Calculated properties

We ran DFT-r2SCAN on the F interstitial in 4H-silicon carbide (space group P63mc, No. 186) (4H polytype, charge state +1, point group Cs) and found that its bond length F-C (at the defect) is 1.489 Å and its net spin moment is 0 μB.
We ran r2SCAN+rVV10 on an F atom (in C5H6F3O2; bonded to C; one of 3 alike) of reacted trifluoroacetylacetone (enol) (turned into C5H6F3O2 (with H from the slab, on Si)) on 2×1-reconstructed Si(100) slab with both atoms of every dimer singly H-terminated (surface coverage 0.85 nm⁻²) (remark: other products may be lower) and found that its bond length F-C is 1.35 Å and its height above the adsorbate-free surface's top heavy atom is 1.9 Å.
When an F atom (in C2F3O2; bonded to C; one of 3 alike) of reacted CF3COOH (split into C2F3O2 (on Si) and H (on O)) on dehydrated a-SiO2 (strained, exposed Si sites, 1.4 free OH nm⁻²) (surface coverage 0.69 nm⁻²) is calculated with r2SCAN+rVV10 (remark: one small patch, and a learned potential made the glass; the surface is metastable, as it has a lower form; other products may be lower), the bond length F-C is 1.34 Å and the height above the adsorbate-free surface's top heavy atom is 3.2 Å.
When an F atom (bonded to C, and to Hf of the surface) of intact adsorbed CHF3 on amorphous HfO2 with 6.7 OH groups/nm² (surface coverage 0.84 nm⁻²) is calculated with r2SCAN+rVV10 (remark: one small patch, and a learned potential made the glass), the bond length F-C is 1.36 Å, the bond length F-Hf (to the surface) is 2.69 Å and the height above the adsorbate-free surface's top heavy atom is -1.2 Å.
When an F atom (bonded to C) of intact adsorbed CF on Ir(111) (clean surface) (surface coverage 0.98 nm⁻²) is calculated with r2SCAN+rVV10, the bond length F-C is 1.32 Å and the height above the adsorbate-free surface's top heavy atom is 2.6 Å.
When an F atom (bonded to C) of intact adsorbed CF on bare NiAl(110) (coverage 1.08 per nm²) is calculated with r2SCAN+rVV10 (remark: at best metastable, as a reacted form is lower), the bond length F-C is 1.38 Å and the height above the adsorbate-free surface's top heavy atom is 2.3 Å.